Compound; System; Functional; Remark; Result
initially unpassivated AlN(10-10) with chlorine adsorbed to an areal density of 8.6 atoms/nm²; reaction Cl(g) → Cl(surface), 0.93 nm² surface cell; r2SCAN+rVV10; "not checked against measurements; a rebuilt layer, which a real surface needn't reach"; mean reaction energy (from zero up to this coverage) -2.98 eV
initially bare Mo(100), after adsorbing 20.2 F per nm²; reaction F(g) → F(surface), 0.79 nm² cell; r2SCAN+rVV10; "this method missed its lab check; a rebuilt layer, which a real surface needn't reach; r2SCAN+rVV10's magnetism here may be an artefact"; mean reaction energy (from zero up to this coverage) -4.82 eV
rearranged form of amorphous InGaZnO4 with OH, after replacing 6.9 OH per nm² by F; reaction OH(surface) + HF(g) → F(surface) + H2O(g), 1.16 nm² cell; RPBE//r2SCAN+rVV10; "not checked against measurements; one patch of a glass that a learned potential made"; "mean reaction energy (from zero up to this coverage) -0.23 eV; mean reaction energy (from 5.2 per nm² up to this coverage) -0.10 eV"
initially unpassivated TiN(100) with bromine adsorbed to an areal density of 16.8 atoms/nm²; reaction HBr(g) → Br(surface) + 1/2 H2(g), 0.71 nm² surface cell; r2SCAN+rVV10; "not checked against measurements; a rebuilt layer, which a real surface needn't reach; the slab may be too thin"; mean reaction energy (from zero up to this coverage) -0.69 eV